Task: estimate the r²SCAN+rVV10 result for Ca4ZnO5 [I4].
Answer: calculated smallest direct gap 3.879 eV

Task: estimate the PET-OMat-S (machine-learned potential) result for 4H-SiC [P63mc] (-1.2% biaxial strain in the (0001) plane).
Answer: energy relative to the unstrained cell 5.630 meV/atom and mean in-plane stress, positive in tension -7.340 GPa